Co16Ir4Al3Ti in P-43m, #215 was studied in r2SCAN meta-GGA (remark: doubtful), where its cell volume per atom equals 12.0 A^3/atom.

Within MACE-MPA-0 (machine-learned potential), RbPtO6I in P312 (remark: without LO-TO splitting) is found to have a highest optical phonon frequency at Γ of 589 cm⁻¹.

A neutral vacant Ag site (Va_Ag) in ZnAgCaSi2 in I-4m2, #119 (25-atom cell) was studied in DFT-LDA, where its mean density of states in a window of roughly ±0.4 eV centred on EF equals 0.239 states/eV per atom.

Cr substituting for Ta in Ta2N in P-31m (1 in 18) was studied in r2SCAN meta-GGA, where its energy of substitution equals 1.39 eV.

A Pd-on-Nb substitution (Pd_Nb) (site 2 of 2) in niobium diselenide (NbSe2) in P6_3/mmc, #194 (1 in 16) was studied in r2SCAN+D3(BJ) (remark: doubtful: the cells may differ in a second way, such as a distortion that only some of them made, so their differences needn't come from the stated change), where its mean density of states in a window of roughly ±0.4 eV centred on EF equals 0.482 states/eV per atom.

The (100) surface of VPd2NiGe2 in P21/m (18.6 Å film) was studied in HSE06 hybrid DFT (remark: doubtful: it includes the strain energy of another functional's geometry), where its surface energy per unit area equals 0.94 J m-2.

NiCr2B2 in Immm, #71 was studied in DFT (PBEsol), where its lowest zone-center optical phonon frequency (negative if imaginary) equals 206.7 cm⁻¹.

Within r2SCAN meta-GGA, La5PSe4 in I4/mmm, #139 is found to have a lattice parameter a of 4.309 angstrom, a unit-cell parameter c of 30.51 angstrom, a mass density of 6.104 g/cm^3, an average distance from each atom to its closest neighbor of 3.015 angstrom and a min. internuclear distance of 2.935 angstrom.

Within DFT-LDA, the (0 0 1) surface of Al4FeLa in Pmma, #51 (20.7 Å film) is found to have a calculated electronic band gap of 0.00 eV.

Within DFT (PBEsol), In2Pd4Ti3 in P-3m1, #164 is found to have a cell volume per atom of 16.1 A^3/atom.

Within r2SCAN meta-GGA, Lu3YS3O4 in Amm2, #38 is found to have a formation enthalpy of -3.14 eV atom⁻¹.

Within DFT (PBEsol), the (010) surface of BaCaZnAs2 in Cmc21 (8.5 Å film) is found to have an ionisation energy of 2.16 eV.

An Al-on-Si substitution (Al_Si) (next to 2 Hf, 2 Mo and 2 Pt) in Pt4MoHfSi6 in Pm, #6 (1 in 12) was studied in DFT (PBEsol), where its mean density of states in a window of roughly ±0.4 eV centred on EF equals 0.317 states/eV per atom.

GaRh3Y2Ge4 in P-4m2, #115 was studied in HSE06 hybrid DFT, where its mean density of states in a window of roughly ±0.4 eV centred on EF equals 0.356 states/eV per atom.

Within r2SCAN meta-GGA, ScNi2Pt2Zn in Imm2 is found to have a lattice parameter a of 4.747 angstrom, a b-axis lattice constant of 5.320 angstrom, a unit-cell parameter c of 6.947 angstrom, a mass density of 11.70 g/cm^3, an average distance from each atom to its closest neighbor of 2.545 angstrom and a mean interatomic distance between zinc and its 16 nearest neighbouring atoms of 2.963 angstrom.

Within DFT (PBEsol), a Cr-on-Si substitution (Cr_Si) in CaF2-type cobalt disilicide (1 in 16) is found to have an energy of substitution of 0.86 eV.